Formula  Case  Theory  Remark  log10 of the uptake rate on TiN(100) over that on SiO2 at 250 °C  log10 of the uptake rate on TiN(100) over that on SiO2 at 400 °C
clean TiN(100) vs. a-SiO2 with 4.1 OH/nm²  initial uptake of MoCl5 after the inhibitor dichlorodimethylsilane (100 Pa; a layer with a one-molecule gap in each cell wherever it stays), P_prec = 10 Pa  transition-state theory on r2SCAN+rVV10 (no better than guessing on published processes)  this method missed its lab check on sticking probabilities; first steps on ideal surfaces, not a film's selectivity; one patch of a glass that a learned potential made; the slab has a lower form; this approach missed its lab check on selectivity; uptake on SiO2 may be too low; uptake on TiN(100) may be too high  1.0  1.8